Within r2SCAN+rVV10, SnO (space group P213) is found to have a shear modulus μ of 22 GPa and a Young's modulus E of 57 GPa.

Within r2SCAN meta-GGA, GaP (gallium(III) phosphide) (space group Pnnm) is found to have a net magnetic moment μ of 0.00 μB/atom.

B2CS (space group I-42d) was studied in perturbation theory (r2SCAN), where its high-frequency dielectric constant ε∞ used in the AMSET calculation equals 7.4.

MgBr2 (magnesium bromide) (space group P42/mnm) was studied in G₀W₀@r2SCAN (with r2SCAN's spin-orbit coupling added), where its computed smallest direct gap from G0W0 with spin-orbit coupling equals 5.93 eV and its computed ΔEg (direct minus fundamental, SOC-corrected G0W0) equals 0.00 eV.